Calculated properties

Q: What does DFT-r2SCAN give for ordered Ba3.5Ca0.5IrO6 (R32, no. 155)?
A: The F_vib(50 K) is 46 meV per atom, the F_vib(100 K) is 43 meV per atom, the F_vib(200 K) is 28 meV per atom, the F_vib(298 K) is 4 meV per atom, the F_vib(600 K) is -109 meV per atom and the F_vib(1000 K) is -317 meV per atom.